Calculated properties

Crystal & Symmetry & System & Theory & Result \\
\hline
ordered Hg0.5Cd0.5Te0.25S0.75 & Cmm2 & - & r²SCAN+rVV10 & density 6.42 g/cc; energy relative to competing phases 71 meV/atom; atomisation energy per atom 2.41 eV/atom \\
stannite CdAg2GeSe4 & - & - & r²SCAN+rVV10 & average volume per atom 26.0 Å³ per atom \\
Cu2Co7FeTe2 & P3m1 & - & r2SCAN & average volume per atom 15.1 Å³ per atom \\
ZrMg2N2 & P-3m1 & neutral V_Mg center, under magnesium-rich conditions & r²SCAN+rVV10 & ΔE_f 1.39 eV \\
Hf6Sn3C4 & P-6m2 & (0001) surface & r2SCAN & r2SCAN E_ads(H2O, molecular) -0.08 eV \\
(10-12) SnCuTi surface & P63mc & slab: large & the study of adsorption in BEEF-vdW (on RPBE's structures) & σ_BEEF-vdW(ΔE_ads(H)) 0.10 eV \\
ScAl3C3 & P63/mmc & - & r²SCANh & theoretical minimum direct band gap 2.30 eV; density 3.33 g/cc; energy relative to competing phases -85 meV/atom \\
Zn12CdMg11O24 & P-3m1 & - & r²SCAN+rVV10 & formation energy per atom -2.23 eV/atom \\
(0001) Cd2Ca5Sr2Se3S6 surface & P-3m1 & - & r²SCAN+rVV10 & surface energy γ 0.72 J/m2 \\
gallium phosphate & I-4 & - & HSE06 with spin-orbit coupling where it matters, at 300 K & conduction-band DOS effective mass from HSE06 0.55 m_0 \\
LiInN & P-6m2 & - & r2SCAN & net spin moment 0.00 μB/atom \\
(110) Tl(OH)F2·H2O surface & Cm & - & r²SCAN+rVV10 & surface energy γ 0.52 J/m2 \\